PtPS$_4$ (space group P$\bar{1}$, No. 2) was studied in r²SCAN+rVV10, where its N_5d(E$_F$) of Pt in states/(eV·Pt atom) equals 1.04, its N_3p(E$_F$) of P in states/(eV·P atom) equals 0.041 and its N_3p(E$_F$) of S in states/(eV·S atom) equals 0.60.
Ga$_2$SnI$_6$ (space group R3, No. 146) was studied in r²SCAN+rVV10, where its E_above_hull equals 0.0 meV atom⁻¹, its cohesive energy (E$_{coh}$) equals 2.56 eV per atom, its ρ$_{calc}$ equals 4.72 g cm⁻³ and its formation energy E$_f$ calculated with spin–orbit coupling (SOC) equals -0.516 eV per atom.
Within r²SCAN+rVV10, Yb$_2$GeSe$_4$ (space group P2$_1$/m, No. 11) is found to have a shortest Ge–Se bond length of 2.37 Å and a shortest Yb–Se bond length of 2.90 Å.
Within r2SCAN meta-GGA, Pd3Au3Ga2 (space group P-62m) is found to have a Ga 4p PDOS per atom integrated over occupied states of 2.2 and a Ga 4p-band center vs. E$_F$ (occupied states) of -4.21 eV.
Within r²SCAN+rVV10, In$_2$AlSbSe$_6$ (space group C2/c, No. 15) is found to have an electron band mass of 0.46 m_e.
Within r2SCAN meta-GGA, CaRhSiN (space group P4/nmm, No. 129) is found to have an incompressibility of 129 GPa.
Within r2SCAN meta-GGA, FeAl$_2$B$_2$ (space group P4/mbm, No. 127) is found to have a V$_{zz}$ at the Fe nucleus of 9.62 ×10²¹ V/m², a η of the EFG at Fe of 0.00, a V$_{zz}$ at the Al nucleus of 1.16 ×10²¹ V/m², a η of the EFG at Al of 0.77, a magnitude of C$_Q$(Al) of 4.12 MHz and a highest-frequency Al NQR line of 1.13 MHz.
Within r²SCAN+rVV10, Pb$_2$Te$_3$ (space group C2/c, No. 15) is found to have a Pugh's ductility index (B/G) of 2.24, a longitudinal speed of sound of 2.52 km s⁻¹, a transverse elastic wave velocity v$_t$ of 1.33 km s⁻¹, an average elastic wave velocity v$_m$ of 1.49 km s⁻¹, a Debye temperature θ$_D$ of 137 K and a theoretical minimum κ$_L$ of 0.27 W/m-K.
Within r²SCAN+rVV10, Sr$_6$SbP$_2$Cl$_3$ (space group C2/m, No. 12) is found to have a V$_{zz}$ at the Sb nucleus of 8.56 ×10²¹ V/m², a η of the EFG at Sb of 0.44, a magnitude of C$_Q$(Sb) of 112 MHz, a highest-frequency Sb NQR line of 32.5 MHz, a V$_{zz}$ at the P nucleus of 1.93 ×10²¹ V/m² and a η of the EFG at P of 0.23.
Within r²SCAN+rVV10, Ba$_2$LaPaAs$_4$ (space group P2/m, No. 10) is found to have a m$_e$* at 3° from [101] of 0.31 m_e, an electron effective mass along b of 0.33 m_e and a m$_e$* at 5° from [10$\bar{1}$] of 1.1 m_e.
Within r²SCAN+U, AcGeMoO$_6$ (space group P312, No. 149) is found to have a mean Bader charge on actinium atoms of 2.43 e, a mean Bader charge on germanium atoms of 2.53 e, a mean Bader charge on molybdenum atoms of 2.66 e and a mean Bader charge on oxygen atoms of -1.27 e.
CaMgPt$_2$Ga$_4$ (space group Amm2, No. 38) was studied in r2SCAN meta-GGA, where its volume equals 18 Å³ per atom.